| compound | space group | method | result |
|---|---|---|---|
| cesium silver cobalt bromide CsAgCo2Br6 | C2/c | r²SCAN+U+rVV10 | E above hull 55 meV/atom; ρ 4.44 g/cm^3 |
| K2MgV2O7 | P42/mnm | DFT-r2SCAN | E above hull 0.0 meV/atom; cohesive energy (E_coh) 5.36 eV per atom; ρ 2.64 g/cm^3 |